DFT (PBE) gives PbCdGeS4 (I-4) (+1.2% biaxial strain in the (001) plane) a cell volume per atom of 29.7 Å^3/atom.

HSE06@PBE gives KYSn2O6 (Amm2) (started as Amm2) a calculated energy gap of 3.19 eV.

DFT (PBE) predicts that GeSc2SeTe3 (Imm2) (+1.5% biaxial strain in the (100) plane) has an electron effective mass of 0.48 m_e.

PBE+D3(BJ) predicts that ScB₇N₈ (No. 8) (remark: doubtful) has a mh* (harmonic average over directions) of 1.654 m_e.

DFT (PBEsol) predicts that InAlN₂ (No. 156) (-3% [0001] uniaxial strain) has a unit-cell parameter a of 3.335 angstrom, a c of 5.285 angstrom, a crystallographic density Dx of 5.538 g/cm³, an average nearest-neighbor distance of 1.942 angstrom, a distance from nitrogen to the closest atom in its first coordination shell of 1.848 angstrom and a largest N–ligand distance in the first coordination shell of 2.152 angstrom.

DFT (LDA) predicts that MgZnSSe (No. 160) has an elastic stiffness coefficient c33 of 151.6 GPa and an elastic stiffness coefficient c44 of 49.52 GPa.

DFT (PBEsol) predicts that InAlO₃ (No. 155) (+2.25% [11̄00] uniaxial strain) has a unit-cell parameter a of 5.268 angstrom, a c of 13.54 angstrom, a crystallographic density Dx of 5.904 g/cm³, an average nearest-neighbor distance of 1.968 angstrom, a distance from oxygen to the closest atom in its first coordination shell of 1.910 angstrom and a largest O–ligand distance in the first coordination shell of 2.096 angstrom.

DFT (PBE) gives monoclinic AgO ((001) biaxial strain, ε = +1.6%) (remark: without LO-TO splitting) an ω_max(Γ) of 524 cm-1.

MACE-MPA-0 (machine-learned potential) gives Pt4SiGe3 (Pm) a Hill-averaged shear modulus GH of 48.20 GPa and a VRH-averaged elastic modulus E of 131.1 GPa.

DFT (PBEsol) predicts that SnSiO₄ (No. 4) (+0.75% [001]/[010] shear strain) has an average nearest-neighbor distance of 1.683 angstrom, a distance from silicon to the closest atom in its first coordination shell of 1.622 angstrom and a largest Si–ligand distance in the first coordination shell of 1.650 angstrom.

DFT (LDA) predicts that YScB₂O₆ (No. 148) ((0001) biaxial strain, ε = +3%) has a cell volume per atom of 10.8 Å^3/atom.

DFT (PBEsol) predicts that Mg₂SnSe₃ (No. 71) (at the lattice parameters of Mg₂SnS₃) (remark: doubtful: the gap is so narrow that the bands may be inverted) has an electron effective mass of 0.32 m_e.

GW (G0W0 from PBEsol) predicts that Al4P3As (P-4m2) (+2.25% biaxial strain in the (001) plane) has a calculated energy gap of 1.94 eV.

PBE+D3(BJ) gives zinc blende SnGe a cell volume per atom of 29.5 Å^3/atom.

DFT (PBE) predicts that Hf₂ZrSnO₈ (No. 65) has a cell volume per atom of 12.8 Å^3/atom.

DFT (PBEsol) predicts that VMo₃N₄ (No. 10) (at the lattice parameters of NbMo₃N₄) has an electronic DOS in a window of about ±0.2 eV centered on the Fermi energy of 0.560 states/eV per atom.

DFT (r2SCAN) gives Cd3Zn2O5 (R-3m) (+1% uniaxial strain along [0001]) a strain energy of 0.664 meV per atom and a stress along the uniaxial loading direction (positive for tension) of 1.848 GPa.

DFT (r2SCAN) gives Mg3SeTe2 (Imm2) (+1.5% biaxial strain in the (010) plane) a largest Te–ligand distance in the first coordination shell of 2.803 angstrom and a perpendicular strain ε⊥ along the (010) normal of -1.244 %.

DFT (PBE) predicts that PtCoNi2 (R3m) has an electronic DOS in a window of about ±0.2 eV centered on the Fermi energy of 1.313 states/eV per atom, a Fermi velocity averaged over the Fermi surface of 2.863 10⁵ m/s, a near-EF spin polarization of -72.44 %, a largest atomic spin magnetic moment of 1.830 μB, an unscreened plasma energy averaged over polarisation directions of 6.147 eV and an unscreened plasma energy in the basal plane of 6.636 eV.

DFT (PBEsol) gives InBi (No. 129) (uniaxial [001] strain of +2.4%, laterally clamped) (remark: doubtful) a Fermi velocity averaged over the Fermi surface of 6.690 10⁵ m/s.

DFT (LDA) gives KH3F4 (R-3c) (+3% uniaxial strain along [1-100]) (remark: doubtful: it relaxed to a cell whose proportions differ from the given one's by over 8%) a calculated smallest direct gap of 7.424 eV.

GW (G0W0 from PBE) gives TlAlSe2 (I4/mcm) (+1.5% biaxial strain in the (100) plane) a calculated smallest direct gap of 1.194 eV.

HSE06@PBE predicts that a 2D sheet of CdI₂ (biaxial strain ε∥ = -3%) has a calculated energy gap of 3.18 eV.

DFT (PBE) predicts that Co (Cmcm) (remark: doubtful: it includes the strain energy of another functional's geometry) has a ΔE relative to I4/mmm of 175.4 meV per atom.

DFT (PBEsol) predicts that YZn5 (P6/mmm) (on the lattice of YNi5) has an electronic DOS in a window of about ±0.2 eV centered on the Fermi energy of 0.290 states/eV per atom.

DFT (PBEsol) predicts that MgCdSSe (Pmm2) (+1% uniaxial strain along [010]) has a unit-cell parameter a of 4.170 angstrom, a unit-cell parameter b of 4.210 angstrom, a c of 17.38 angstrom, a crystallographic density Dx of 4.044 g/cm³, an average nearest-neighbor distance of 2.521 angstrom and a distance from magnesium to the closest atom in its first coordination shell of 2.463 angstrom.

SevenNet-0 (machine-learned potential) predicts that LuTaO4 (Pmn21) has a minimum optical phonon frequency ω_min at the Γ point (imaginary modes negative) of 17.06 cm-1.

DFT (PBE) gives Ti₂WPtSi₄ (No. 6) a ΔEf of -0.42 eV atom⁻¹.

rev-vdW-DF2 gives B₂NSb (No. 156) an electronic DOS in a window of about ±0.4 eV centered on the Fermi energy of 0.234 states/eV per atom.

SevenNet-0 (machine-learned potential) gives TaNbC2 (P-6m2) a Hill-averaged shear modulus GH of 50.39 GPa, a VRH-averaged elastic modulus E of 141.2 GPa and a VRH Poisson's ratio of 0.401.

DFT (r2SCAN) gives Pb₂SrTi₃O₉ (No. 38) a mh* (harmonic average over directions) of 0.748 m_e.

DFT (PBEsol) gives PbAl₂HfO₆ (No. 123) (remark: without LO-TO splitting) an ω_max(Γ) of 857 cm-1.